Crystal, Symmetry, System, Theory, Remark, Result
α-Al2O3, -, "Zr_Al–Cl_O center, ground-state structure at each charge state q", r2SCAN, the supercell may bias an open shell's anisotropy; not checked against measurements, "slope of the formation energy with tensile biaxial strain in the (001) plane (charge +1, Fermi level at the valence band top) -555 meV/%; slope of the formation energy with tensile strain under uniaxial stress along [100] (charge +1, Fermi level at the valence band top, minimum over orientations) -222 meV/%; slope of the formation energy with tensile strain under uniaxial stress along [100] (charge +1, Fermi level at the valence band top, maximum over orientations) -177 meV/%"
beta-Ga2O3, C2/m, "Zr_Ga–Zn_Ga center, ground-state structure at each charge state q", r2SCAN, the supercell may bias an open shell's anisotropy; not checked against measurements, "slope of the formation energy with tensile biaxial strain in the (001) plane (charge +1, Fermi level at the valence band top) -224 meV/%; slope of the formation energy with tensile strain under uniaxial stress along [100] (charge +1, Fermi level at the valence band top) -60 meV/%"